Simulation summary

Within LDA, TaN (space group P-62m) (remark: doubtful: it includes the strain energy of another functional's geometry) is found to have an energy per atom referenced to the WC-type structure of -3.300 meV per atom.
Within WC, WC (space group P6_3/mmc, #194) (remark: doubtful: it includes the strain energy of another functional's geometry) is found to have an energy per atom referenced to the WC-type structure of 205.3 meV per atom.
Within WC, TiN (space group F-43m) (remark: doubtful: it includes the strain energy of another functional's geometry) is found to have an energy per atom referenced to the WC-type structure of 13.92 meV per atom.